DFT results

r2SCAN run on YMnS3 (space group Pnma) finished: first-neighbor distance r(Mn–S) = 2.32 Å, first-neighbor distance r(Y–S) = 2.80 Å
r2SCAN run on Sr2Ca6IrAu (space group No. 225) finished: first-neighbor distance r(Ca–Ir) = 2.78 Å, first-neighbor distance r(Ca–Au) = 2.97 Å, first-neighbor distance r(Sr–Ca) = 4.07 Å
r2SCAN run on NaAs (space group No. 14) finished: closest As–As contact distance = 2.45 Å, first-neighbor distance r(Na–As) = 3.00 Å
r2SCAN run on Rb2CeTe3O12 (space group No. 166) finished: first-neighbor distance r(Te–O) = 1.88 Å, first-neighbor distance r(Ce–O) = 2.22 Å, first-neighbor distance r(Rb–O) = 3.14 Å